r2SCAN meta-GGA gives CsRb₃Ir₄Ta₄O₂₄ [Pmm2] a V/N of 15 Å³/atom.

HSE06 hybrid DFT predicts that Sr4PtAs2 [I-42d] has a V/N of 30 Å³/atom.

HSE06 hybrid DFT predicts that K₄ZnSeS₂ [P2₁] has a V/N of 30 Å³/atom.

r2SCAN meta-GGA predicts that SrGaP [Pnma] has a V/N of 26 Å³/atom.

rev-vdW-DF2 predicts that CaBi [P6₃/mmc] has a V/N of 34 Å³/atom.

r2SCAN meta-GGA gives AuAlGeSe₄ [I4̄] a V/N of 25 Å³/atom.

rev-vdW-DF2 predicts that Tl2Pb2O3 [I213] has a V/N of 25 Å³/atom.

GGA-PBEsol gives Heusler ScPt₂In a V/N of 17 Å³/atom.